Simulation summary

| Compound | Symmetry | Method | Remark | Heat of formation [eV per atom] | expt. |
|---|---|---|---|---|---|
| Li2O (lithium oxide) | P4_2/mnm | OFR2 | - | -1.78 | Li2O (antifluorite, Fm-3m): formation enthalpy = -598.73 kJ/mol (298 K) |
| PtCu2Al | P4/mmm | HSE | doubtful: it includes the strain energy of another functional's geometry | -0.55 | - |